TiPtSe3Te (space group P3m1), H(i)^0 defect, supercell of 24 atoms by vdW-DF → DOS within ~0.4 eV of EF 0.503 states/eV per atom